First-principles data

According to mBEEF, TiSi3C4 in Amm2 (under biaxial strain of +1% in the (001) plane) has a calculated minimum direct energy gap of 2.130 eV.
At the DD-RSH-CAM level, Sb2SiO5 in Cmc2_1 shows a calculated minimum direct energy gap of 4.791 eV.
At the GW (G0W0 from HSE06) level, NaAgCdGeSe4 in I-4 shows a calculated minimum direct energy gap of 2.228 eV.
At the GGA-PBEsol level, LiNaMoSe4 in I-4 shows a calculated minimum direct energy gap of 1.359 eV.
According to M05-2X, sodium thioarsenate in I-43m has a calculated minimum direct energy gap of 5.537 eV.
According to r2SCAN+D3(BJ), Cs2Na2HgAs2 in R-3m has a calculated minimum direct energy gap of 1.103 eV.
At the LMBJ level, aluminum antimonide shows a calculated minimum direct energy gap of 2.057 eV. As measured, it has a smallest direct gap of 2.2 eV (zincblende, 300 K).
At the HSE level, Zn4S2SeTe in Pm (-1.6% uniaxial strain along [100]) shows a calculated minimum direct energy gap of 2.041 eV.
According to LDA, LaAlTa2O8 in P2/m has a calculated minimum direct energy gap of 2.364 eV.
At the GW (G0W0 from HSE06) level, LiZn2AlO4 in I-42m shows a calculated minimum direct energy gap of 5.348 eV.
At the MGGAC level, Ge3Si5 in R3m shows a calculated minimum direct energy gap of 1.824 eV.
According to LDA, ordered Sc0.5In0.5N in R-3m has a calculated minimum direct energy gap of 1.379 eV.
According to GW (G0W0 from r2SCAN), Ba3Ga2O6 in I4/mmm (keeping the Sr3Ga2O6 lattice) has a calculated minimum direct energy gap of 3.347 eV.
At the CAM-B3LYP level, ordered Ge0.1Si0.9 in Imm2 shows a calculated minimum direct energy gap of 4.242 eV.
According to BLYP, K2Li4AsSb in Pmm2 has a calculated minimum direct energy gap of 0.722 eV.
According to GGA-PBEsol, rubidium tellurite in P321 (under biaxial strain of -1.5% in the (0001) plane) has a calculated minimum direct energy gap of 3.653 eV.